Simulation summary

LDA run on HfZrS4 (C2/m), sheet, 4 layers finished: ionization energy = 6.49 eV